Simulation summary

formula & system & functional & remark & result \\
\hline
hydrolytic cleavage of Si-O in Si(OH)$_3$-OH facilitated by H$_3$PO$_4$, in water & explicit solvation by 3 further H2O, 1 mol dm⁻³ etchant, by an associative mechanism & LC-ωPBE-D3(BJ)/SMD//B3LYP-D4 & this method missed its lab check & relative Gibbs energy of the pre-reactive complex (25 °C, separated reactants as zero) 14.6 kJ mol⁻¹ \\
β-Si$_3$N$_4$(0001) functionalized with NH$_2$ at 6.0/nm² and NH at 6.0/nm² & band of the scissor of NH2 bonded to Si (mixed with the scissor of NH2 bonded to Hf and Si; one mode per cell) at the reacting site after the step N-H* + N-HfCl3* → (N)2HfCl2* + HCl (earlier: HfCl4 binds at N-H and loses Cl as HCl), 1.5 nm² surface cell & rev-vdW-DF2 & such values missed their lab check in r2SCAN+rVV10; the product may have lower forms & harmonic vibrational frequency 1504 cm-1 \\
SiHCH3 adsorbed on Mo/Si-terminated tetragonal MoSi2(110) & - & rev-vdW-DF2 & this method missed its lab check & E$_{form}$ (ref. CH$_4$(g), SiH$_4$(g), H$_2$(g)) -0.93 eV \\
gaseous AlH(NH2)2 & name: diamidohydridoaluminium & binary-encounter-Bethe (BEB) theory on G0W0 levels//ωB97X-D3(BJ) & not checked against measurements & electron energy at the peak of the ionisation cross section 70 eV \\